{"formula": "Ti(CH3CH(CH3)OH)(NH2) adsorbed on TiN(100) terminated by both N and Ti atoms", "xc": "rev-vdW-DF2", "remark": "some starts fell apart, so it may be short-lived", "nearest-neighbour Ti_ads–N_surf distance [Å]": 1.91, "d_min(Ti_ads-Ti_surf) [Å]": 2.75, "nearest-neighbour N_ads–Ti_surf distance [Å]": 2.26, "r_max(C–C), adsorbate-internal bonds [Å]": 1.52, "intramolecular Ti–O bond length of the adsorbed species [Å]": 2.16, "intramolecular C–O bond length of the adsorbed species [Å]": 1.48}